Simulation summary

According to r2SCAN+rVV10, the reaction Si-N + NH3 → Si-NH2 + H-N of one molecule with one Si-N bond in Si4O5N2 in the amorphous state (at one 1.84 Å bond picked for a low transition state and for a low product, with the attacked Si bonded to 3 O and 1 N, and the leaving N to 3 Si at angles of 110° and 142° to the bond) (remark: a learned potential made the glass; the molecule falls apart with no barrier) has a zero-point correction to the reaction energy (from the free gas and the empty glass) of 0.13 eV.

According to r2SCAN+rVV10, the reaction SiH2* → SiH* + H* (further dissociation; following SiH4 → SiH3* + H* and then SiH3* → SiH2* + H*; the grafted Si is bonded to three Ru of the surface) on Ru(0001) clean surface (1.01 nm² cell) (remark: a ligand had already left the adsorbed group, unlike in the equation; the starting fragment isn't quite the equation's) has a zero-point correction to the reaction energy of -0.03 eV.

According to r2SCAN+rVV10, the reaction CH3* + H* → CH4(g) (recombinative desorption) at neighbouring atoms of two dimers in one row (Si-CH3 and Si-H) on otherwise H-covered Si(001)-2×1 (2.36 nm² cell) (remark: a state with two lone dangling bonds may have a lower, spin-polarized form) has a zero-point correction to the reaction energy (to the separated products) of 0.00 eV.

At the r2SCAN+rVV10 level, the etch step *MoCl4 + *Cl → MoCl5(g) (the Mo is an adatom, and takes Cl from the terrace) on Mo(110) whose terrace holds 3.6 Cl atoms per nm² (1.12 nm² cell) (remark: the open-shell product is less sure) shows a zero-point correction to the reaction energy (to the separated products) of -0.03 eV.

According to r2SCAN+rVV10, the etch step (*O)3Si(CH3) + HF(g) → (*O)3SiF + CH4(g) (HF replacing CH3) on amorphous SiO2 with a surface Si-CH3 density of 4.1 nm⁻² (at the Si that starts bonded to O at 1.61, O at 1.64, O at 1.66 and C at 1.84 Å, whose 1.84 Å bond breaks, 1.45 nm² cell) (remark: may include the release of crowding strain; one patch of a glass that a learned potential made; one site of one small amorphous model) has a zero-point correction to the reaction energy (from the separated reactants to the separated products) of 0.04 eV.

At the r2SCAN+rVV10 level, the etch step SF4(g) → 2 F (each on 1 Al) + SF2 (on 1 N) (SF4 breaking its S-F bond) on clean AlN(10-10) surface (0.93 nm² cell) shows a zero-point correction to the reaction energy (from the separated reactants to the product) of 0.01 eV.

According to r2SCAN+rVV10, the etch step (*Ge)2(*GeH)SiH + F2(g) → (*Ge)2SiHF + *GeHF (F2 breaking the Si-Ge dimer bond) on (100)-(2×1) Si0.5Ge0.5 with one H on each dimer atom (at a site where one Si atom starts bonded to H at 1.49, Ge at 2.38, Ge at 2.39, Ge at 2.44 Å, 1.22 nm² cell) (remark: one random arrangement of the alloy) has a zero-point correction to the reaction energy (from the separated reactants to the product) of 0.08 eV.

At the r2SCAN+rVV10 level, the etch step HCl(g) → Cl (on 3 Y) + H (on 1 O) (HCl splitting its H-Cl bond, starting over Y and O) on fluorinated bixbyite Y2O3(111) slab with a bridging F surface density of 3.1 nm⁻² (1.94 nm² cell) shows a zero-point correction to the reaction energy (from the separated reactants to the product) of 0.14 eV.

At the r2SCAN+rVV10 level, the reaction Hf-O + H2 → Hf-H + H-O of one molecule with one Hf-O bond in amorphous HfO2 (at one 2 Å bond picked as typical, with the attacked Hf bonded to 5 O, and the leaving O to 4 Hf at angles of 102°, 108° and 123° to the bond) (remark: a learned potential made the glass; other bonds change too; the attacked bond doesn't fully break) shows a zero-point correction to the reaction energy (from the free gas and the empty glass) of 0.29 eV.

At the r2SCAN+rVV10 level, the etch step *CuBr + *Br → CuBr2(g) (the Cu is an adatom, and takes Br from the terrace) on Cu(100) whose terrace holds 3.9 Br atoms per nm² (1.01 nm² cell) (remark: the open-shell product is less sure) shows a zero-point correction to the reaction energy (to the separated products) of -0.01 eV.

At the r2SCAN+rVV10 level, the reaction Si-Si + NH3 → Si-NH2 + H-Si of one molecule with one Si-Si bond in a-Si:H supercell of composition H12Si108 (hydrogen atomic fraction 10%) (at one 2.36 Å bond picked as typical, with the attacked Si bonded to 4 Si, and the leaving Si to 4 Si at angles of 88°, 102° and 111° to the bond) (remark: a learned potential made the glass; other bonds change too; some cells of the glass have a lower form; the search may have missed a lower form) shows a zero-point correction to the reaction energy (from the free gas and the empty glass) of -0.05 eV.

According to r2SCAN+rVV10, the ligand transfer O* + TiF4 → O-TiF3* + F*, which hands F to a top Zn atom (originally bonded to 3 O) on bare wz-ZnO(10-10) (1.34 nm² cell) (remark: the ligand ends on another atom) has a zero-point correction to the reaction energy (from the separated reactants to the product) of 0.04 eV.